{"compound": "the transition state in the aqueous cleavage of the Ge-H bond of Ge(GeH3)3-H (a cluster model of germanium) by F⁻", "system": "3 further explicit waters, etchant at 1 mol/L, direct path with no adduct; at this point: Ge-F forms, Ge-H breaks and H transfer", "method": "B3LYP-D4/C-PCM", "internuclear distance of the scissile Ge–H bond to the leaving group [Å]": 2.111, "abs(ν_imag) [1/cm]": 510, "bond-forming Ge–F distance [Å]": 1.914, "forming bond–leaving group bond angle [°]": 177}
{"compound": "gaseous GeH2(iBu)⁻", "system": "singlet, anion of: dihydrido(isobutyl)germanium", "method": "ωB97X-D3(BJ)", "center-to-ligand Ge-H separation [Å]": 1.613, "center-to-ligand Ge-C separation [Å]": 2.050, "C-Ge-H bond angle (min.) [°]": 96, "largest C–Ge–H bond angle [°]": 98, "hydrogen–germanium–hydrogen angle [°]": 94}
{"compound": "second transition state in the aqueous cleavage of the Ge-H bond of GeH(GeH3)2-H (a cluster model of germanium) by OH⁻", "system": "4 further explicit waters, etchant at 1 mol/L, direct path with no adduct; at this point: H transfer", "method": "B3LYP-D4/C-PCM", "internuclear distance of the scissile Ge–H bond to the leaving group [Å]": 3.347, "abs(ν_imag) [1/cm]": 1335}
{"compound": "first intermediate in the aqueous cleavage of the Ge-H bond of Ge(SiH3)F2-H (a cluster model of SiGe) by HF2⁻", "system": "3 further explicit waters, etchant at 1 mol/L, associative path; at this point: adduct", "method": "B3LYP-D4/C-PCM", "internuclear distance of the scissile Ge–H bond to the leaving group [Å]": 1.531}
{"compound": "the intermediate in the aqueous oxidation of the Ge-H bond of Ge(OH)3-H by HO2⁻", "system": "3 further explicit waters, etchant at 1 mol/L, multistep oxidation; at this point: adduct", "method": "B3LYP-D4/C-PCM", "internuclear distance of the scissile Ge–H bond to the leaving group [Å]": 1.539}
{"compound": "gaseous GeH(CF3)", "system": "name: hydrido(trifluoromethyl)germanium", "method": "ωB97X-D3(BJ)", "interatomic distance d(Ge-H) [Å]": 1.582, "interatomic distance d(Ge-C) [Å]": 2.056, "θ(C–Ge–H) [°]": 89}
{"compound": "gaseous GeHF⁻", "system": "doublet, anion of: fluorogermylene", "method": "ωB97X-D3(BJ)", "interatomic distance d(Ge-H) [Å]": 1.628, "interatomic distance d(Ge-F) [Å]": 1.856, "θ(F–Ge–H) [°]": 94}
{"compound": "transition state in the aqueous cleavage of the Ge-H bond of GeH(GeH3)2-H (a cluster model of germanium) by F⁻", "system": "6 further explicit waters, etchant at 1 mol/L, direct path with no adduct; at this point: Ge-F forms, Ge-H breaks and H transfer", "method": "B3LYP-D4/C-PCM", "internuclear distance of the scissile Ge–H bond to the leaving group [Å]": 2.113, "abs(ν_imag) [1/cm]": 579, "bond-forming Ge–F distance [Å]": 1.928, "forming bond–leaving group bond angle [°]": 177}
{"compound": "gaseous GeHBr3", "system": "name: tribromogermane", "method": "ωB97X-D3(BJ)", "interatomic distance d(Ge-H) [Å]": 1.522, "center-to-ligand Ge-Br separation [Å]": 2.271, "bromine–germanium–bromine angle [°]": 109, "θ(Br–Ge–H) [°]": 110}
{"compound": "intermediate in the aqueous cleavage of the Ge-H bond of Ge(GeH3)(OH)2-H (a cluster model of germanium) by water", "system": "3 further explicit waters, in pure water, associative path; at this point: adduct", "method": "B3LYP-D4/C-PCM", "internuclear distance of the scissile Ge–H bond to the leaving group [Å]": 1.542}
{"compound": "transition state in the aqueous cleavage of the Ge-H bond of GeH3-H by F⁻", "system": "3 further explicit waters, etchant at 1 mol/L, direct path with no adduct; at this point: Ge-F forms, Ge-H breaks and H transfer", "method": "B3LYP-D4/C-PCM", "internuclear distance of the scissile Ge–H bond to the leaving group [Å]": 2.068, "abs(ν_imag) [1/cm]": 642, "bond-forming Ge–F distance [Å]": 1.884, "forming bond–leaving group bond angle [°]": 177}
{"compound": "transition state in the aqueous cleavage of the Ge-H bond of Ge(GeH3)2(SiH3)-H (a cluster model of SiGe) by HF", "system": "3 further explicit waters, etchant at 1 mol/L, direct path with no adduct; at this point: Ge-F forms, Ge-H breaks and H transfer", "method": "B3LYP-D4/C-PCM", "internuclear distance of the scissile Ge–H bond to the leaving group [Å]": 1.784, "abs(ν_imag) [1/cm]": 1084, "bond-forming Ge–F distance [Å]": 2.131, "forming bond–leaving group bond angle [°]": 176}
{"compound": "the transition state in the aqueous cleavage of the Ge-H bond of GeH(GeH3)2-H (a cluster model of germanium) by NH2O⁻", "system": "3 further explicit waters, etchant at 1 mol/L, direct path with no adduct; at this point: Ge-O forms, Ge-H breaks and 2 H transfers", "method": "B3LYP-D4/C-PCM", "internuclear distance of the scissile Ge–H bond to the leaving group [Å]": 2.197, "abs(ν_imag) [1/cm]": 861, "bond-forming Ge–O distance [Å]": 1.930, "forming bond–leaving group bond angle [°]": 174}
{"compound": "the transition state of the gas-phase insertion GeH4 + GeH2 → GeH3GeH3", "system": "singlet path", "method": "ωB97X-D3(BJ)", "interatomic distance R(Ge-H) of the cleaving bond [Å]": 2.12, "Ge-H Mayer bond order (breaking bond)": 0.19, "r_Ge–Ge (bond being formed) [Å]": 2.61, "Mayer bond order of the forming Ge-Ge bond": 0.68, "r(Ge–H) for the bond being formed [Å]": 1.60, "Mayer bond order between the bond-forming Ge and H atoms": 0.74}
{"compound": "gaseous GeHMeCl2⁻", "system": "doublet, anion of: dichloro(methyl)germane", "method": "ωB97X-D3(BJ)", "center-to-ligand Ge-H separation [Å]": 1.556, "interatomic distance d(Ge-C) [Å]": 1.973, "center-to-ligand Ge-Cl separation [Å]": 2.420, "θ(C–Ge–Cl) [°]": 96, "θ(C–Ge–H) [°]": 108, "chlorine–germanium–chlorine angle [°]": 161}
{"compound": "gas-phase abstraction TS for GeH4 + H → GeH3 + H2", "system": "doublet reaction channel", "method": "ωB97X-D3(BJ)", "interatomic distance R(Ge-H) of the cleaving bond [Å]": 1.59, "Ge-H Mayer bond order (breaking bond)": 0.82, "r_H–H (bond being formed) [Å]": 1.36, "Mayer bond order of the forming H-H bond": 0.12}
{"compound": "gaseous GeHI3", "method": "PBE0-D3(BJ)", "d(Ge-H), centre to ligand [Å]": 1.524, "d(Ge-I), centre to ligand [Å]": 2.501, "q_IAO of the central Ge [e]": 0.39, "Bader charge of the central Ge atom [e]": 1.16}
{"compound": "homogeneous gas reaction in which GeH4 and Al(CH3)3 swap ligands to yield GeH3CH3 and AlH(CH3)2", "method": "ωB97X-D3(BJ)", "length of the first reactant's germanium–hydrogen bond undergoing reaction [Å]": 1.53, "Mayer bond order (MBO) of the reactive Ge–H bond in the first reactant": 0.96, "Hirshfeld atomic charge on germanium in reactant 1 [e]": 0.24, "R_Al–C (reacting bond in reactant 2) [Å]": 1.96, "MBO(Al–C) for the reacting bond in the second reactant": 1.05, "Hirshfeld (stockholder) charge of aluminum in the second reactant [e]": 0.59}
{"compound": "gaseous GeH2Me⁺", "system": "singlet, cation of: dihydrido(methyl)germanium", "method": "ωB97X-D3(BJ)", "center-to-ligand Ge-H separation [Å]": 1.521, "interatomic distance d(Ge-C) [Å]": 1.897, "C-Ge-H bond angle (min.) [°]": 121, "largest C–Ge–H bond angle [°]": 122, "hydrogen–germanium–hydrogen angle [°]": 117}
{"compound": "third transition state in the aqueous cleavage of the Ge-H bond of GeH(SiH3)(OH)-H (a cluster model of SiGe) by OH⁻", "system": "3 further explicit waters, etchant at 1 mol/L, associative path; at this point: H transfer", "method": "B3LYP-D4/C-PCM", "internuclear distance of the scissile Ge–H bond to the leaving group [Å]": 3.333, "abs(ν_imag) [1/cm]": 1206}
{"compound": "first intermediate in the aqueous cleavage of the Ge-H bond of GeF3-H by HF", "system": "3 further explicit waters, etchant at 1 mol/L, associative path; at this point: adduct", "method": "B3LYP-D4/C-PCM", "internuclear distance of the scissile Ge–H bond to the leaving group [Å]": 1.517, "d(Ge–O) of the new bond [Å]": 2.061, "∠(new ligand–central atom–leaving group) [°]": 88}
{"compound": "third transition state in the aqueous cleavage of the Ge-H bond of Ge(OH)3-H by F⁻", "system": "3 further explicit waters, etchant at 1 mol/L, associative path; at this point: 2 H transfers", "method": "B3LYP-D4/C-PCM", "internuclear distance of the scissile Ge–H bond to the leaving group [Å]": 4.333, "abs(ν_imag) [1/cm]": 1071}
{"compound": "second transition state in the aqueous cleavage of the Ge-H bond of Ge(GeH3)2F-H (a cluster model of germanium) by F⁻", "system": "3 further explicit waters, etchant at 1 mol/L, associative path; at this point: Ge-H breaks and H transfer", "method": "B3LYP-D4/C-PCM", "internuclear distance of the scissile Ge–H bond to the leaving group [Å]": 2.137, "abs(ν_imag) [1/cm]": 497}
{"compound": "gaseous GeH(OH)⁺", "system": "doublet, cation of: hydrido(hydroxo)germanium", "method": "ωB97X-D3(BJ)", "center-to-ligand Ge-H separation [Å]": 1.569, "interatomic distance d(Ge-O) [Å]": 1.701, "θ(H–Ge–O) [°]": 110}